First-principles data

Na2Nb2Si3O12 [P213] by r2SCAN (remark: without LO-TO splitting) => highest phonon wavenumber at q = 0 (without LO–TO splitting) 1140 cm⁻¹
Cs2AuSb [Cmcm] by r²SCAN+rVV10 with independent particles and r²SCAN+rVV10's gap => electronic contribution to the relative permittivity at the independent-particle level 7.68, spread in the absorption edge across light polarizations 0.14 eV
YZrSb [I4/mmm] by r²SCAN+rVV10 (remark: the magnetic order is undecided) => site magnetic moment (max.) 0.08 μ_B, magnetization 0.05 T, absolute value of the spin polarization at EF 21 %, energy by which FM order is favored over the best competing order 0.0 meV per magnetic atom
PbGeF6 [R-3m] by r²SCAN+rVV10 => magnetic moment 0.00 μ_B/atom
Pb2ZrTiO6 [P4mm] by a calculation of effective masses (r²SCAN on HSE06's structure, without spin-orbit coupling) => highest hole effective mass in any crystal direction 1.38 m_0, separation ΔE between the top valence band and the next lower band at the hole band edge 0.87 eV, minimum energy separation to the next conduction band for states near the CBM 0.64 eV, smallest energy separation to the next band among states near the valence band maximum 0.63 eV
monoclinic WO3 [P21/c] by r²SCAN, of the electrons alone, at long wavelengths => index of refraction 2.308, n_max − n_min 0.318 [observed: refractive index = 2.5 (single crystal, 298 K, mean of principal indices, modified Chaulnes method), size of the birefringence = 0.42 (single crystal, 298 K, maximum birefringence, modified Chaulnes method)]
Hg2SO4 [C2] by HSE06 (remark: without LO-TO splitting) => highest phonon wavenumber at q = 0 (without LO–TO splitting) 1196 cm⁻¹
Ca(BF4)F [C2/c] by r²SCAN+rVV10 => ρ_calc 2.39 g/cm3, E_coh 5.42 eV/atom